DFT results

| Formula | Functional | Ionization potential (IP) [eV] | Electron affinity energy [eV] |
|---|---|---|---|
| −1% strained Si-terminated 3C-SiC(111) surface functionalized with ⅔ CN and ⅓ Sb | r²SCAN | 9.29 | 7.64 |